Calculated properties

When a rhodium-on-yttrium substitution in triclinic Y2C3N6 in P-1, No. 2 (1 out of 6) is calculated with DFT (r2SCAN) (remark: doubtful: the result may have an error that comes from the set-up or the analysis), the mean dopant–neighbour distance over the 7 closest atoms is 2.247 Å. We ran hybrid DFT (HSE06) on a rhodium-on-strontium substitution in tetragonal strontium orthostannate in P42/ncm, No. 138 (1 out of 8) (remark: doubtful: the result may have an error that comes from the set-up or the analysis) and found that its mean dopant–neighbour distance over the 7 closest atoms is 2.684 Å. When a manganese-on-iron substitution in monoclinic FeSbSe in P21/c, No. 14 (1 out of 12) is calculated with DFT (r2SCAN) (remark: doubtful: the cells may differ in a second way, such as a distortion that only some of them made, so their differences needn't come from the stated change), the mean dopant–neighbour distance over the 7 closest atoms is 2.632 Å.